First-principles data

1. hexagonal GST-147, neutral O interstitial (O_i), relative to the pure elements, supercell of 36 atoms: rev-vdW-DF2 (remark: doubtful) defect formation energy -0.78 eV